crystal, space group, system, functional, result
LiYSe2, R-3m, -, hybrid DFT (HSE06), calculated E_g 2.23 eV
AlB2-type TiB2, P6/mmm, +1.12% shear deformation between [0001] and [1-100], DFT (PBE), DOS near E_F (about ±0.2 eV) 0.131 states/eV per atom; E_strain 0.861 meV/atom; shear component of the stress tensor 2.884 GPa